{"compound": "COS on the bare tungsten (110) surface", "system": "molecular adsorption, coverage 0.88 nm⁻²", "method": "vdW-DF2", "remark": "at best metastable, as a reacted form is lower in r2SCAN+rVV10", "shortest interfacial C-W bond, adsorbate C to substrate W [Å]": 2.13}